Simulation summary

At the PBEsol on HSE06 bands + SOC level, wurtzite ZnS shows a basal-plane μ$_p$ at 300 K of 46.04 cm² V⁻¹ s⁻¹, a hole mobility along the c axis at 300 K of 30.83 cm² V⁻¹ s⁻¹, an average hole mobility in the strained plane at 300 K of 46.04 cm² V⁻¹ s⁻¹ and a hole mobility perpendicular to the strained plane at 300 K of 30.83 cm² V⁻¹ s⁻¹. In experiments on ZnS (cubic, F-43m), the hole mobility is 0.001 m²/(V s) (298 K). In experiments on ZnS (phase not stated), the hole mobility is 10 cm²/(V s) (300 K, high-purity). In experiments on ZnS (β, zincblende, F-43m), the hole mobility is 10 cm²/(V s). According to PBEsol on HSE06 bands + SOC, AlBN2 (P-4m2) has a basal-plane μ$_p$ at 300 K of 105.0 cm² V⁻¹ s⁻¹, a hole mobility along the c axis at 300 K of 64.61 cm² V⁻¹ s⁻¹, an average hole mobility in the strained plane at 300 K of 84.80 cm² V⁻¹ s⁻¹ and a hole mobility perpendicular to the strained plane at 300 K of 105.0 cm² V⁻¹ s⁻¹. At the PBEsol on HSE06 bands + SOC level, 2H-SnS$_2$ (P$\bar{3}$m1, trigonal) shows a basal-plane μ$_p$ at 300 K of 5.840 cm² V⁻¹ s⁻¹, a hole mobility along the c axis at 300 K of 40.09 cm² V⁻¹ s⁻¹, an average hole mobility in the strained plane at 300 K of 5.840 cm² V⁻¹ s⁻¹ and a hole mobility perpendicular to the strained plane at 300 K of 40.09 cm² V⁻¹ s⁻¹. At the PBEsol on HSE06 bands + SOC level, CuAu-ordered Ga$_{0.5}$Al$_{0.5}$N shows a basal-plane μ$_p$ at 300 K of 67.29 cm² V⁻¹ s⁻¹, a hole mobility along the c axis at 300 K of 55.10 cm² V⁻¹ s⁻¹, an average hole mobility in the strained plane at 300 K of 67.29 cm² V⁻¹ s⁻¹ and a hole mobility perpendicular to the strained plane at 300 K of 55.10 cm² V⁻¹ s⁻¹. When Ga0.5Al0.5N (alloy, wurtzite, P63mc) is measured, the hole mobility is 2.7 cm²/(V s) (film, 2.2e+17 carriers per cm³, p-type, Mg-doped, on AlN/sapphire template). At the PBEsol on HSE06 bands + SOC level, ordered Sc$_{0.75}$Al$_{0.25}$N (I4/mmm, tetragonal) shows a basal-plane μ$_p$ at 300 K of 224.3 cm² V⁻¹ s⁻¹, a hole mobility along the c axis at 300 K of 117.1 cm² V⁻¹ s⁻¹, an average hole mobility in the strained plane at 300 K of 224.3 cm² V⁻¹ s⁻¹ and a hole mobility perpendicular to the strained plane at 300 K of 117.1 cm² V⁻¹ s⁻¹. According to PBEsol on HSE06 bands + SOC, BN (P$\bar{6}$m2, hexagonal) has a basal-plane μ$_p$ at 300 K of 136.1 cm² V⁻¹ s⁻¹, a hole mobility along the c axis at 300 K of 8.659 cm² V⁻¹ s⁻¹, an average hole mobility in the strained plane at 300 K of 136.1 cm² V⁻¹ s⁻¹ and a hole mobility perpendicular to the strained plane at 300 K of 8.659 cm² V⁻¹ s⁻¹. Measurements on BN (cubic, F-43m) find a hole mobility of 500 cm²/(V s) (5e+18 carriers per cm³, Hall mobility, p-type), a hole mobility of 500 cm²/(V s) (300 K) and a hole mobility of 500 cm²/(V s) (300 K, p-type, acceptor concentration 5e18 cm-3). At the PBEsol on HSE06 bands + SOC level, ZnSiN$_2$ (P3m1, trigonal) shows a basal-plane μ$_p$ at 300 K of 37.36 cm² V⁻¹ s⁻¹, a hole mobility along the c axis at 300 K of 11.45 cm² V⁻¹ s⁻¹, an average hole mobility in the strained plane at 300 K of 37.36 cm² V⁻¹ s⁻¹ and a hole mobility perpendicular to the strained plane at 300 K of 11.45 cm² V⁻¹ s⁻¹. At the PBEsol on HSE06 bands + SOC level, InBN$_2$ (P$\bar{4}$m2, tetragonal) shows a basal-plane μ$_p$ at 300 K of 87.06 cm² V⁻¹ s⁻¹, a hole mobility along the c axis at 300 K of 82.35 cm² V⁻¹ s⁻¹, an average hole mobility in the strained plane at 300 K of 84.70 cm² V⁻¹ s⁻¹ and a hole mobility perpendicular to the strained plane at 300 K of 87.06 cm² V⁻¹ s⁻¹.